Simulation summary

formula  symmetry  functional  volume [Å³ per atom]
C3 Ga2 Zr5  No. 166  DFT (r2SCAN)  16.2